Crystal & Case & Functional & Remark & Integrated IR absorption intensity per cell, polarised along the surface normal [km/mol] \\
\hline
α-cristobalite SiO₂(101) surface with 4.9 single silanol groups per nm² & band of the antisymmetric deformation of CH3 bonded to Al (4 modes per cell) at the reacting site after the step O-SiMe3* + AlMe3 → O-AlMe2* + SiMe4 (earlier: SiMe3(NMe2) binds at O-H and loses NMe2 as HNMe2), 1.6 nm² surface cell & PBEsol & not checked against measurements; the product may have lower forms & 3.0 \\